Calculated properties

| Crystal | Space group | System | Functional | Remark | Result |
|---|---|---|---|---|---|
| the reaction N2* → 2 N* on Ir(211) precovered with 9.1 NH per nm² | - | 1.09 nm² cell | rev-vdW-DF2 | this method missed its lab check on clean surfaces' barriers; the layer rearranges into a higher form than its reference, and a lower one may exist; the barrier may be too high, as the path starts above the reactants' lowest state | activation energy (E_a) relative to the adsorbed reactant state 2.47 eV |
| SiH2I adsorbate on the Si-terminated (111) surface of CoSi2 precovered with 4.0 C₅H₅ per nm² | - | cell cross-section 1.49 nm^2 | rev-vdW-DF2 | the layer has a lower arrangement that the search missed | minimum bond length from adsorbed-species silicon to surface cobalt 2.30 Å; nearest-neighbor distance from adsorbate Si to surface Si 2.65 Å; maximum Si-H bond length within the adsorbate 1.50 Å; d_Si–I of the adsorbed species 2.63 Å |
| single He atom inserted into amorphous Ti42Si8N50 | - | in one cell, at the most stable site, with nearby atoms Ti 2.34, N 2.52, N 2.80 Å away, without zero-point energy | PBEsol on rescaled r2SCAN geometries | not checked against measurements; a cell of the glass isn't fully settled; a most stable site has a host atom moved to another place, and a lower one may have been missed; a learned potential made the glass | solution energy at the most stable site per atom, from He gas 0.26 eV |
| interstitial O near the interface of Hf0.5Zr0.5O2/SiO2 on Si(001) | - | 1.5 Å into the amorphous SiO2 from interface 2, the first interface of SiO2 with Hf0.5Zr0.5O2, bonded to 1 O + 1 Si at charge 0, bonded to 2 Si at charge -2 | HSE06 | one site in one model; one charge is only metastable; not converged with the cell's size; this method missed its lab check; includes rebonding | configuration coordinate displacement ΔQ for the 0/-2 transition 17.0 amu^½ Å |
| In-Ga-O in the amorphous phase (In:Ga at. ratio 2:1) | - | O atom (bonded to 3 In and 1 Ga; 3.87 Å from the defect) at interstitial H (charge +1; as a hydroxyl; nearest metals In at 2.6 Å, In at 2.8 Å, In at 2.8 Å, Ga at 3.3 Å and In at 3.6 Å) | LAK on r2SCAN geometries | such values missed their lab check; a learned potential made the glass; the sign means little, as η is near 1 | C_Q(¹⁷O) -3.12 MHz |
| Ga-Zn-O in the amorphous phase (Ga:Zn at. ratio 1:2) | - | Zn atom (bonded to 2 O and 1 H; to 4 O without the defect; 1.32 Å from the defect) at an O vacancy holding one H (charge -1; as H on metal; the missing O was bonded to 1 Ga and 3 Zn; nearest metals Zn at 1.3 Å, Ga at 1.7 Å, Zn at 2.0 Å, Zn at 2.1 Å and Zn at 3.2 Å) | r²SCAN | such values missed their lab check; a learned potential made the glass; it may ionize in a larger cell; metals trap two of the electrons, and in HSE06 such forms are almost never as stable as charge +1 | QCC C_Q for Zn-67 13.2 MHz; quadrupolar asymmetry 0.86 |
| rutile GeO2 | P42/mnm | Os on Ge's site, net spin 0 μB at charge +2 and 1 μB at charge +1 | r²SCAN | such barriers missed their lab check, and real ones can be far lower | E_b,n (classical, CC diagram, q = +2 before capture) 0.91 eV; Marcus barrier height for electron trapping at the defect with charge +2 0.98 eV; hole capture barrier E_b (classical, CCD, initial charge state q = +1) 0.07 eV; Marcus activation energy for hole capture by the defect in charge state +1 0.07 eV |
| the Σ9 (771)/(-5-57)[1-10] asymmetric tilt grain boundary in rock-salt MgO | - | - | r²SCAN | - | radius of the largest sphere that contains no nucleus 2.36 Å |
| the reaction H2* → 2 H* on Ru(10-15) precovered with 1.8 chd per nm² | - | 1.69 nm² cell, chd: 1,3-cyclohexadiene | rev-vdW-DF2 | - | breaking H–H bond length in the transition state 1.07 Å; absolute value of the transition-state imaginary frequency, frozen slab 588 1/cm; q_ads(TS), net Bader charge -0.17 e |
| monoclinic HfO2 | P21/c | Al on Hf's site next to Al on Hf's site, net spin 2 μB at charge +2 and 1 μB at charge +1 | DD-r2SCAN | the same atoms are lower as another defect; the host itself traps this carrier about as well | double donor level (2+/+) above E_v 0.88 eV; double donor level (2+/+) below E_c 5.70 eV |
| (110)-oriented SrTiO3/SrHfO3 perovskite superlattice | - | 2/2 superlattice, fully relaxed, space group Pc, pseudocubic axes with a ≤ b, single domain, 0 K, clamped strain | GGA-PBEsol | the same calculation in r2SCAN+rVV10 missed its lab check; the cell is polar, so this may be a frozen ferroelectric's response; omits the quantum motion that keeps real SrTiO3 non-polar | lowest principal static dielectric constant 30.3; intermediate principal value of the static permittivity tensor 60.0; highest principal value of the static permittivity tensor 66.9 |
| bare Au(111) | - | ordered monolayer of the alcohol C12H26O (R-OH → RO* + ½ H2, R = dodecyl) | r2SCAN+rVV10 on rev-vdW-DF2 geometries | not checked against measurements; without the herringbone reconstruction; a small difference, which magnifies errors | grafting energy per additional molecule between grafting densities of 3.92 and 4.58 nm⁻² (negative = favourable) -0.4 eV; grafting energy per additional molecule between grafting densities of 4.58 and 5.49 nm⁻² (negative = favourable) 0.0 eV |
| wurtzite AlN with 8.33% Y on the cation sublattice, the Y atoms filling neighboring basal planes in turn | - | no applied stress, Al44Y4N48 supercell, polarity inversion in 48 f.u. via the lowest-energy unconstrained route found | HSE06 on r2SCAN+rVV10 geometries | not checked against measurements | polarization switching barrier 79.2 meV per formula unit |
| the reaction Si2Cl6* → 2 SiCl3* on Si-terminated NbSi2(10-12) precovered with 13.7 F per nm² | - | 1.53 nm² cell | rev-vdW-DF2 | this method missed its lab check on clean surfaces' barriers; the barrier may be too high, as the path starts above the reactants' lowest state; the surface itself rearranges; the layer rearranges into a higher form than its reference, and a lower one may exist; may include a further rebuilding of the surface; no saddle, and the path may rise further | energy of the highest point on the proposed path relative to the gas-phase reactant 2.80 eV |
| single Nb atom on freestanding 1T-HfSe2 monolayer with two Se vacancies at nearest sites on opposite faces | - | initial adsorption site, periodic layer of 46 atoms per supercell | HSE06+rVV10 on r2SCAN+rVV10 geometries | the spin state depends on the k-mesh | HOMO level, with the atom-side vacuum level as zero -4.76 eV; lowest unoccupied eigenvalue aligned to the electrostatic vacuum potential on the atom's side -4.47 eV |
| Re5 cluster adsorbed on monolayer MoS2 | - | non-reacted adsorption configuration | GGA-PBEsol | the same calculation in r2SCAN+rVV10 missed its lab check; the program warned about an electronic state | heaped or upright minus flat-lying energy difference -2.88 eV |
| bare (0001) face of beta-Si3N4 | - | C atom (bonded to 3 H and C; 1.8 Å above the adsorbate-free surface's top heavy atom) of intact adsorbed Ti(OiPr)4, surface coverage 0.67 nm⁻² | r2SCAN ΔSCF on r2SCAN+rVV10 geometries | its lab check passed, but had no case like this; the surface is metastable, as it has a lower form | C 1s core-level binding energy (CLBE, from the surface's pre-adsorption vacuum level, aligned to one measured peak) 290.75 eV |
| Si on Hf's site near the interface of monoclinic HfO2(001) on amorphous SiO2 | - | interface 2 + 0.4 Å into m-HfO2, 7 oxygen neighbours | TASK | one site in one model; includes a wider rearrangement of the stack; not converged with the cell's size; the same calculation in HSE06 missed its lab check | 0/-2 transition energy with respect to the valence-band top of monoclinic HfO2 5.32 eV |
| wurtzite zinc monoxide | P6_3mc, no. 186 | Ir dopant on a Zn site, spin magnetic moments of 1 and 2 μB in charge states +2 and +1, respectively | HISS + one-dimensional multiphonon theory with HSE06 coupling | the carrier changes its orbital on the way; such values missed their lab check badly, and real capture can be far faster | direct non-radiative multiphonon capture cross-section for electrons at 300 K, defect initially in charge state +2 4.1e-14 cm² |
| CoSi | P213 | free-standing 0.62 nm thick (110) film, 12 atomic layers, both faces Si-terminated and cut 0.58 Å above the next Co/Si layer, with 3.7 N atoms/nm² adsorbed in an ordered layer on the top face | RPBE on rescaled r2SCAN geometries | this method missed its lab check on elements' work functions | mean work function φ (upper and lower surfaces) 4.83 eV |
| a free-standing (100) film of 6 cation layers cut from α-PbO2-type (Pbcn) TiO2 | - | indexed on a 4.5 × 5.5 × 4.9 Å cell, with 3 H2O taken up on each face per 27 Å² cell | r2SCAN+rVV10 | not checked against measurements | surface stress σ_s parallel to the 4.88 Å side of the cell (+ tensile, − compressive) -2.31 N/m; surface stress component perpendicular to the 4.88 Å axis (positive in tension) -1.93 N/m; magnitude of the surface shear stress along the 4.88 Å cell edge 0.00 N/m |
| h-BN | P63/mmc | C on B's site next to C on B's site, at the measured lattice, charge +1, C2v symmetry, atom: the other of the defect's two C, with 3 N as neighbours | HSE06 | - | Einstein wavenumber ν̃_E in the stiffest direction with the remaining atoms held fixed 1189 1/cm |
| ZB ZnS(110) at a coverage of 1 H2S per top-layer Zn (2/3 as H2S*, 1/3 as SH* + H*) | - | band of the S-H stretch of hydrogen-bonded SH2 bonded to Zn (the higher in wavenumber of 2 such; one mode per cell) at the reacting site before the step S-H* + MoO2Cl2 → S-MoO2Cl* + HCl, supercell cross-section 1.2 nm² | r2SCAN+rVV10 | - | average bond length for the stretching mode 1.375 Å; bond-projected interatomic force constant in Cartesian coordinates 18.5 eV/Å²; H···S H-bond distance 2.25 Å |
| Ta substituting for Rh at the Σ3 (111)[1-10] symmetric tilt grain boundary in CsCl-type RhAl | - | one solute atom per 0.61 nm² | RPBE | not checked against measurements; the fracture surfaces are metastable | change in ideal work of separation per segregant atom, Rice-Wang thermodynamic model, segregant at its most favourable site on either fracture surface (negative if embrittling) -0.59 eV |